Computed values

GGA-PBEsol predicts that the (010) surface of ZrTiNbN3 (Imm2) (6.6 Å film) has a density of electronic states g(E) within roughly 0.2 eV on either side of the Fermi level of 0.362 states/eV per atom.

GGA-PBE predicts that a (100)-oriented surface of FeNi (C2/m) (4.1 Å thick) has a computed bandgap energy of 0.00 eV.